SevenNet-0 (machine-learned potential) gives Ti2BiAlO6 (space group R3) an elastic stiffness coefficient c44 of 41.32 GPa and a highest phonon frequency at q = 0 for the cell used in the calculation of 561.5 cm-1.
SevenNet-0 (machine-learned potential) predicts that CaSc2CO2 (space group I4/mmm) has an elastic stiffness coefficient c44 of 42.88 GPa.
rigid-ion Morse (force field) predicts that Sr₂ZrSnO₆ (space group P4/mmm, no. 123) has an elastic stiffness coefficient c44 of 79.10 GPa, a Poisson's ratio νH in the Hill approximation of 0.259, a polycrystalline P-wave velocity of 7.181 km/s, a polycrystalline shear wave velocity of 4.097 km/s and a ΘD (elastic) of 563.4 K.
MEAM (force field) predicts that MnCo₃ (space group P4/mmm, no. 123) has an elastic stiffness coefficient c44 of 111.1 GPa, a Poisson's ratio νH in the Hill approximation of 0.387, a polycrystalline P-wave velocity of 5.376 km/s, a polycrystalline shear wave velocity of 2.306 km/s and a ΘD (elastic) of 346.8 K.
PET-OMat-S (machine-learned potential) gives In₃Ga₂AlN₆ (space group P3m1, no. 156) an elastic stiffness coefficient c44 of 63.34 GPa, a Poisson's ratio νH in the Hill approximation of 0.275 and a calculated Vickers hardness (empirical relation) of 11.22 GPa.
MACE-MPA-0+D3(BJ) (machine-learned potential) gives GaScO3 (space group R-3) an elastic stiffness coefficient c44 of 78.43 GPa, a Poisson's ratio νH in the Hill approximation of 0.322, a polycrystalline P-wave velocity of 7.635 km/s, a polycrystalline shear wave velocity of 3.915 km/s and a ΘD (elastic) of 590.5 K.
PET-OMat-S (machine-learned potential) predicts that ZnCd₄S₄Te (space group I-4m2, no. 119) has an elastic stiffness coefficient c44 of 24.05 GPa, a highest phonon frequency at q = 0 for the cell used in the calculation of 273.8 cm-1 and an enthalpy of mixing ΔH_mix from the I-4m2 end members Zn₅S₄Te and Cd₅S₄Te of 10.14 meV atom⁻¹.
rigid-ion Morse (force field) predicts that scandium orthoaluminate (ScAlO₃) (space group R3c, no. 161) has an elastic stiffness coefficient c44 of 95.62 GPa, a Poisson's ratio νH in the Hill approximation of 0.285, a polycrystalline P-wave velocity of 9.433 km/s, a polycrystalline shear wave velocity of 5.174 km/s and a ΘD (elastic) of 796.0 K. When ScAlO3 (Pnma) is measured, the longitudinal speed of sound is 9.25 km/s (polycrystal, bulk density 4.15 g/cm3) and the transverse speed of sound is 4.86 km/s (polycrystal, bulk density 4.15 g/cm3).
PET-OMat-S (machine-learned potential) gives CoZn (space group P6₃/mmc, no. 194) an elastic stiffness coefficient c44 of 48.89 GPa, a Poisson's ratio νH in the Hill approximation of 0.343, a polycrystalline P-wave velocity of 4.905 km/s, a polycrystalline shear wave velocity of 2.397 km/s and a ΘD (elastic) of 347.8 K.
PBE predicts that Sc₂InN₃ (space group I4/mmm, no. 139) has an elastic stiffness coefficient c44 of 134.3 GPa.
PBE gives ScInN₂ (space group P4/mmm, no. 123) an elastic stiffness coefficient c44 of 125.6 GPa.
EAM (force field) gives Co₉Pd₅ (space group P3m1, no. 156) an elastic stiffness coefficient c44 of 51.09 GPa.
MACE-MPA-0 (machine-learned potential) predicts that Hf2Zr2CN3 (space group R3m) has an elastic stiffness coefficient c44 of 168.1 GPa and a Poisson's ratio νH in the Hill approximation of 0.256.
PET-OMat-S (machine-learned potential) predicts that BaCaW2O8 (space group I-4) has an elastic stiffness coefficient c44 of 20.85 GPa, a Poisson's ratio νH in the Hill approximation of 0.327, a polycrystalline P-wave velocity of 3.964 km/s, a polycrystalline shear wave velocity of 2.010 km/s and a ΘD (elastic) of 268.0 K.
GFN1-xTB (tight binding) predicts that TaTi₄C₅ (space group R-3m, no. 166) has an elastic stiffness coefficient c44 of 170.4 GPa and a Poisson's ratio νH in the Hill approximation of 0.247.
SevenNet-l3i5 (machine-learned potential) predicts that SnSiC₂ (space group P6₃mc, no. 186) has an elastic stiffness coefficient c44 of 80.47 GPa.